1. unsupported (111) nanosheet comprising 5 cationic layers of orthorhombic Pbcn-Hf0.5Zr0.5O2, hkl for a, b, c = 4.9, 5.7, 5.2 Å, Hf and Zr on alternating planes, lateral lattice relaxed, per-area values on the as-cut area, no adsorbates: r2SCAN on r2SCAN+rVV10 geometries (remark: not checked against measurements) polymorph energy of the bulk from which the slab was cut, measured from the monoclinic (P21/c) bulk 107.4 meV per cation
2. a free-standing (011) film of 6 cation layers cut from polar orthorhombic (Pca21) ZrO2, polar axis c, bare: r2SCAN on r2SCAN+rVV10 geometries (remark: not checked against measurements) polymorph energy of the bulk from which the slab was cut, measured from the monoclinic (P21/c) bulk 50.0 meV per cation
3. unsupported (010) nanosheet comprising 6 cationic layers of orthorhombic Pbcn-HfO2, H2O adsorbed on both surfaces at 1 per 25 Å² each, indexed to lattice parameters 4.9, 5.7 and 5.2 Å: PBEsol on r2SCAN+rVV10 geometries (remark: not checked against measurements) polymorph energy of the bulk from which the slab was cut, measured from the monoclinic (P21/c) bulk 133.1 meV per cation